First-principles data

formula & case & method & remark & result \\
\hline
substitutional C at the O site in orthorhombic Hf0.5Zr0.5O2 between TiN(111) electrodes with an excess of 5.6 O per nm² & 1.4 Å from the electrode's outer plane at interface 2, at a site bonded to 3 Ti + 1 Zr, 6.3×10¹³ per cm² & DFT-HSE06 & one site in one model; run without spin & number of electrons transferred from the defect to the electrode (Bader) -0.57; Bader effective charge of the C atom (negative = electrons gained) -1.95 e \\
vacant O site in a stack of non-crystalline ZrO2 between Pt(111) contacts & 2.1 Å from the electrode's outer plane at interface 2, at a site bonded to 1 Pt + 3 Zr, 9.9×10¹³ per cm² & DFT-r2SCAN & one site in one model & number of electrons transferred from the defect to the electrode (Bader) 0.96; d_min(Pt–Zr) across the vacancy 3.07 Å \\